First-principles data

Task: estimate the r2SCAN+rVV10 result for Pt2Be (#164).
Answer: B_0 225 GPa

Task: estimate the r²SCAN result for LiRe3N6 (#193).
Answer: B_0 123 GPa

Q: What does PBEsol give for NbSiAs (P4/nmm)?
A: The B_0 is 167 GPa.

Q: What does r²SCAN give for WNiP2 (#194)?
A: The B_0 is 205 GPa.